First-principles data

We ran r2SCAN+rVV10 on one N2 molecule in amorphous SiO₂ (low density) (deepest energy well in a single cell, centered 3.29 Å from the closest atom of the undisturbed matrix, with a closest contact of 3.29 Å between N and O) (remark: not checked against measurements; the glass is a bond-switching model) and found that its solution energy (relative to the free gas, negative if bound) is -0.25 eV and its E_sol(with ZPE) − E_sol(without ZPE) is 0.02 eV.